Calculated properties

r2SCAN run on Zr5RuSb3 [No. 193] finished: formation energy = -0.7 eV/atom